Calculated properties

Formula; Symmetry; System; Functional; Remark; Result
Sr₇PdRh₈Te₈O₄₈; No. 5; -; DFT-r2SCAN; -; "mass per unit volume 5.58 g/cc; energy relative to the most stable decomposition products 32 meV/atom; atomisation energy per atom 4.49 eV/atom"
Ra₂IrO₅; No. 62; -; r2SCAN+rVV10; -; incompressibility 92 GPa
CuSn₂Sb₃; No. 8; (001) surface plane, slab: large; DFT-r2SCAN; -; "r²SCAN ΔE_ads(O) 0.618 eV; OOH adsorption energy (r2SCAN) 3.61 eV; difference in adsorption energy (O minus OOH) at the r2SCAN level -2.99 eV"
Ti₄N₃; No. 166; (101̄7) surface plane; DFT-r2SCAN; -; work function φ 3.36 eV
BiTiNbO₆; No. 1; -; r2SCAN+rVV10; -; incompressibility 122 GPa
CuCdGaS3; C2221; -; DFT-r2SCAN; -; net magnetization 0.00 Bohr magnetons per atom
LiZn₂AlSe₄; No. 121; (110) surface plane; r2SCAN+rVV10; "from the mean of two faces 0.6 eV apart; about 0.6 eV less on a face of like energy"; "depth of the valence band maximum below the vacuum level in semilocal DFT 6.27 eV; semilocal electron affinity χ = E_vac − E_C 3.66 eV"
Cu₂CdGeTe₄; No. 121; interstitial Be atom (Beᵢ); r2SCAN+rVV10, against HSE06's band edges; -; "E_C − E_D 0.12 eV; depth of the deepest CTL from the closest band edge 0.17 eV"
MgCo6Ge6; P6/mmm; (10-11) surface, no spin; DFT-r2SCAN; -; E_surf 1.52 J m⁻²
CoPt₇; No. 225; -; DFT-r2SCAN; -; net magnetization 0.59 Bohr magnetons per atom
Hf₅Al₂C₃; No. 166; (0001) surface plane; DFT-r2SCAN; -; E_surf 2.07 J m⁻²
Zr5Al3N; P63/mcm; (10-12) surface; DFT-r2SCAN; -; work function φ 4.01 eV